DFT results

HSE06 run on rutile (TiO2), V(Ti), charge -3, spin 1/2, about C1 symmetry, nucleus: Ti with 6 O at 1.75 to 2.14 Å, 1.98 Å from the atom with the most spin (remark: this charge is never the stable one; the sign means little, as η is near 1) finished: quadrupole coupling constant eQV_zz/h for titanium-47 = 20.3 MHz, quadrupolar asymmetry parameter η_Q = 0.93